r2SCAN predicts that SnZn4NaAs2 in R-3m has a formation energy from the elements of -0.23 eV per atom.